First-principles data

α-quartz SiO2(10-10) with 7.6 vicinal SiOH/nm², band of the bend of OH bonded to Si (the lower in wavenumber of 2 such; one mode per cell) at the reacting site after the step O-H* + HfCl4 → O-HfCl3* + HCl, in-plane cell area of 1.3 nm²
functional: r²SCAN+rVV10
remark: such values missed their lab check in r2SCAN+rVV10; the product may have lower forms
harmonic wavenumber: 1033 cm-1